Computed values

According to PBE0-D3(BJ), gaseous Mg(NEt2)2 has a d(Mg-N), centre to ligand of 1.909 Å, an IAO net atomic charge on the central magnesium atom of 1.58 e and a QTAIM atomic charge q(Mg) at the central atom of 1.68 e.
At the ωB97X-D3(BJ) level, gaseous Mg(NMe2)2⁻ (doublet, anion of: bis(dimethylamido)magnesium) shows a center-to-ligand Mg-N separation of 1.975 Å and an angle between two Mg–N bonds of 117 deg.
At the PBE0-D3(BJ) level, gaseous Mg(acnac)2 (acnac: 4-methylamino-3-penten-2-onato) shows a d(Mg-N), centre to ligand of 2.045 Å, a d(Mg-O), centre to ligand of 1.925 Å, an IAO net atomic charge on the central magnesium atom of 1.63 e and a QTAIM atomic charge q(Mg) at the central atom of 1.74 e.
At the ωB97X-D3(BJ) level, gaseous Mg(NMe2)(OH)⁺ (doublet, cation of: (dimethylamido)(hydroxo)magnesium) (remark: a structure keeps a stray imaginary mode) shows a distance between Mg and N of 2.046 Å, a distance between Mg and O of 1.725 Å and a nitrogen–magnesium–oxygen angle of 179 deg.
At the ωB97X-D3(BJ) level, gaseous Mg(NEt2)(OH) (name: (diethylamido)(hydroxo)magnesium) shows a distance between Mg and N of 1.899 Å, a distance between Mg and O of 1.767 Å and a nitrogen–magnesium–oxygen angle of 180 deg.
At the PBE0-D3(BJ) level, gaseous Mg(iPr-fmd)2 (iPr-fmd: N,N'-diisopropylformamidinato) shows a d(Mg-N), centre to ligand of 2.057 Å, an IAO net atomic charge on the central magnesium atom of 1.56 e and a QTAIM atomic charge q(Mg) at the central atom of 1.72 e.